Q: What does LDA give for a La3Bi2Te(11-20) slab (P-3m1, No. 164) (film thickness 9.2 Å)?
A: The average DOS within approximately ±0.2 eV of the Fermi level is 0.495 states/eV per atom.

Q: What does LDA give for an AuInBi(11-20) slab (P6_3mc, No. 186) (film thickness 9.0 Å)?
A: The average DOS within approximately ±0.2 eV of the Fermi level is 0.339 states/eV per atom.

Task: estimate the HSE06 result for a ZrFeNiSi2(100) slab (I-4m2, No. 119) (film thickness 7.4 Å).
Answer: average DOS within approximately ±0.2 eV of the Fermi level 0.573 states/eV per atom

Q: What does HSE06 give for an Au6Ag5Sn(010) slab (C2/m, No. 12) (film thickness 4.4 Å) (remark: doubtful)?
A: The average DOS within approximately ±0.2 eV of the Fermi level is 0.321 states/eV per atom.

Task: estimate the PBEsol result for the (001) surface of Ti2Rh (Cmcm) (4.3 Å film).
Answer: average DOS within approximately ±0.2 eV of the Fermi level 1.386 states/eV per atom

Q: What does HSE06 give for the (10-10) surface of Y3AsS2 (P-3m1) (10.2 Å film)?
A: The average DOS within approximately ±0.2 eV of the Fermi level is 0.352 states/eV per atom.

Task: estimate the r²SCAN result for a ScAg2Zn(001) slab (Cmcm, No. 63) (film thickness 9.2 Å).
Answer: average DOS within approximately ±0.2 eV of the Fermi level 0.706 states/eV per atom

Task: estimate the HSE06 result for a Sn6AsTe3S2(010) slab (C2/m, No. 12) (film thickness 6.4 Å).
Answer: average DOS within approximately ±0.2 eV of the Fermi level 0.207 states/eV per atom

Task: estimate the r²SCAN result for a Nb4Ru(100) slab (C2/m, No. 12) (film thickness 12.9 Å).
Answer: average DOS within approximately ±0.2 eV of the Fermi level 0.899 states/eV per atom

Task: estimate the PBEsol result for a Ta8Mo(100) slab (I4/mmm, No. 139) (film thickness 14.7 Å).
Answer: average DOS within approximately ±0.2 eV of the Fermi level 0.926 states/eV per atom

Q: What does AM05 give for a (001) film of MgV5Ru6 (about 13 Å thick ({110} on the underlying cubic axes), with Fe for the outermost Ru) (remark: doubtful)?
A: The average DOS within approximately ±0.2 eV of the Fermi level is 0.839 states/eV per atom, the spin polarization near E_F is -19.72 % and the largest local magnetic moment (spin contribution) is 1.605 μB.

Task: estimate the LDA result for a Ba4Sr2Ca3(100) slab (C2/m, No. 12) (film thickness 9.4 Å) (remark: doubtful).
Answer: average DOS within approximately ±0.2 eV of the Fermi level 1.711 states/eV per atom

Task: estimate the PBEsol result for the (100) surface of YPt3P (I4mm) (4.0 Å film).
Answer: average DOS within approximately ±0.2 eV of the Fermi level 0.469 states/eV per atom

Task: estimate the HSE06 result for the (110) surface of Ti2TaMo3 (P4mm) (6.7 Å film).
Answer: average DOS within approximately ±0.2 eV of the Fermi level 0.626 states/eV per atom

Task: estimate the HSE12s result for a Sc2Ir6B(111) slab (Fm-3m, No. 225) (film thickness 18.4 Å).
Answer: average DOS within approximately ±0.2 eV of the Fermi level 0.516 states/eV per atom

Q: What does r²SCAN give for a Si4C3Sn(11-20) slab (R3m, No. 160) (film thickness 5.0 Å)?
A: The average DOS within approximately ±0.2 eV of the Fermi level is 0.209 states/eV per atom.

Q: What does r²SCAN give for Ti2VC2 (C2/m, No. 12)?
A: The average DOS within approximately ±0.2 eV of the Fermi level is 0.574 states/eV per atom.

Q: What does PBEsol give for a Cr2Mn3Al(110) slab (P4/mmm, No. 123) (film thickness 4.0 Å) (remark: doubtful)?
A: The average DOS within approximately ±0.2 eV of the Fermi level is 0.726 states/eV per atom, the spin polarization near E_F is -15.77 % and the largest local magnetic moment (spin contribution) is 2.452 μB.

Q: What does r²SCAN give for a CoPtGe4(11-20) slab (R-3m, No. 166) (film thickness 4.1 Å)?
A: The average DOS within approximately ±0.2 eV of the Fermi level is 0.500 states/eV per atom.

Q: What does r2SCAN-L give for La2RuPd (Fm-3m, No. 225)?
A: The average DOS within approximately ±0.2 eV of the Fermi level is 0.598 states/eV per atom and the ⟨v_F⟩ is 3.634 10⁵ m/s.

Q: What does LDA give for a TaRh2Al(110) slab (P4/mmm, No. 123) (film thickness 4.1 Å)?
A: The average DOS within approximately ±0.2 eV of the Fermi level is 0.701 states/eV per atom.

Task: estimate the vdW-DF-cx result for a La5Ag4Cu(101) slab (P4/mmm, No. 123) (film thickness 7.2 Å).
Answer: average DOS within approximately ±0.2 eV of the Fermi level 1.312 states/eV per atom

Task: estimate the PBEsol result for the (101) surface of Ti5MnRh4 (P4/mmm) (5.8 Å film).
Answer: average DOS within approximately ±0.2 eV of the Fermi level 1.156 states/eV per atom

Task: estimate the HSE06 result for a (110) slab of MgYAuAg (~7 Å thick, outermost Ag replaced by Hg).
Answer: average DOS within approximately ±0.2 eV of the Fermi level 0.581 states/eV per atom

Q: What does r²SCAN give for a PtNiCu3(010) slab (Imm2, No. 44) (film thickness 3.5 Å)?
A: The average DOS within approximately ±0.2 eV of the Fermi level is 0.670 states/eV per atom, the spin polarization near E_F is -44.57 % and the largest local magnetic moment (spin contribution) is 0.797 μB.

Q: What does HSE12 give for a Nb6WRh(100) slab (I4/mmm, No. 139) (film thickness 9.1 Å)?
A: The average DOS within approximately ±0.2 eV of the Fermi level is 0.671 states/eV per atom.

Task: estimate the HISS result for the (010) surface of Co5NiGa6 (Cmmm) (6.0 Å film).
Answer: average DOS within approximately ±0.2 eV of the Fermi level 0.229 states/eV per atom, spin polarization near E_F -15.27 % and largest local magnetic moment (spin contribution) 1.841 μB

Q: What does PBEsol give for a Hf2ZrNi(110) slab (P4/mmm, No. 123) (film thickness 6.7 Å)?
A: The average DOS within approximately ±0.2 eV of the Fermi level is 1.269 states/eV per atom.

Q: What does AM05 give for the (100) surface of PdCrO4 (Cmmm) (9.4 Å film)?
A: The average DOS within approximately ±0.2 eV of the Fermi level is 0.498 states/eV per atom, the spin polarization near E_F is 49.80 % and the largest local magnetic moment (spin contribution) is 1.548 μB.

Task: estimate the PBEsol result for YPdAuIn (F-43m, No. 216).
Answer: average DOS within approximately ±0.2 eV of the Fermi level 0.515 states/eV per atom and ⟨v_F⟩ 6.821 10⁵ m/s

Task: estimate the r2SCAN+rVV10 result for CoNi2InSb (P-6m2).
Answer: average DOS within approximately ±0.2 eV of the Fermi level 0.848 states/eV per atom

Q: What does r²SCAN give for a V2CrCo(110) slab (P4/mmm, No. 123) (film thickness 8.1 Å) (remark: doubtful)?
A: The average DOS within approximately ±0.2 eV of the Fermi level is 0.985 states/eV per atom, the spin polarization near E_F is 2.16 % and the largest local magnetic moment (spin contribution) is 2.560 μB.